rev-vdW-DF2//r2SCAN+rVV10 gives the reaction C3H9OSi* + H* → C3H10OSi at a full inhibitor layer of (dimethylamino)trimethylsilane (bound by SiMe3(NMe2) + H* → SiC3H9* + C2H7N; 2.7 per nm²) on a-Al2O3 with an OH site density of 7.2 sites/nm² (1.11 nm² supercell) (remark: r2SCAN+rVV10 missed its lab check on layers' densities and losses; one patch of a glass that a learned potential made; the slab has a lower form) an activation barrier of 0.49 eV, a reaction energy (to the adsorbed products) of 0.39 eV, a reaction energy (to the separated products) of 1.56 eV and a desorption energy of the gaseous product of 1.17 eV.